When wurtzite-type AlN with boron substituted on 16.7% of the cation sites ((0001) film, -3% biaxial strain, Al$_{40}$B$_{8}$N$_{48}$ SQS cell, homogeneous polarization switching via the h-BN-like structure) is calculated with PBEsol, the spontaneous polarisation along c, taken as half the switched charge is 156.9 μC/cm².
We ran PBEsol on o-HfO$_{2}$ (Pca2₁, polar) ((111) film at 0% in-plane biaxial strain, single-domain switching, polar and nonpolar (spacer) layers trading places) (remark: not checked against measurements) and found that its spontaneous polarisation along c, taken as half the switched charge is 54.4 μC/cm².
We ran r2SCAN on layer-ordered wurtzite AlN with Sc on 33.3% of cation sites, all in every second (0001) cation layer (free of stress, Al$_{32}$Sc$_{16}$N$_{48}$ per cell, coherent 180° polarization switching through the hexagonal layered form) and found that its spontaneous polarisation along c, taken as half the switched charge is 115.5 μC/cm².
When wurtzite-type AlN with boron substituted on 8.33% of the cation sites ((0001) film, -2% biaxial strain, Al$_{44}$B$_{4}$N$_{48}$ SQS cell, homogeneous polarization switching via the h-BN-like structure) is calculated with r2SCAN+rVV10, the spontaneous polarisation along c, taken as half the switched charge is 148.3 μC/cm², the average anion displacement relative to the cations is 1.224 Å and the mean effective charge of an anion over its switching displacement is -2.92 e.
When wurtzite-type GaN with scandium substituted on 16.7% of the cation sites ((0001) film, +2% biaxial strain, Ga$_{40}$Sc$_{8}$N$_{48}$ SQS cell, homogeneous polarization switching via the h-BN-like structure) is calculated with PBEsol, the spontaneous polarisation along c, taken as half the switched charge is 117.5 μC/cm².
When wurtzite GaN with Y on 33.3% of the cation sites ((0001) film at -3% biaxial strain, one quasi-random Ga32Y16N48 cell, uniform polarization reversal through the layered hexagonal structure) is calculated with PBEsol, the spontaneous polarisation along c, taken as half the switched charge is 122.0 μC/cm².
When wurtzite-type AlN with scandium substituted on 8.33% of the cation sites (no applied stress, one quasirandom Al$_{44}$Sc$_{4}$N$_{48}$ supercell, single-domain homogeneous reversal by way of the h-BN-type structure) is calculated with LDA, the spontaneous polarisation along c, taken as half the switched charge is 130.2 μC/cm².
We ran LDA on wurtzite-type ZnO with magnesium substituted on 41.7% of the cation sites (no applied stress, one quasirandom Zn$_{28}$Mg$_{20}$O$_{48}$ supercell, single-domain homogeneous reversal by way of the h-BN-type structure) and found that its spontaneous polarisation along c, taken as half the switched charge is 83.8 μC/cm².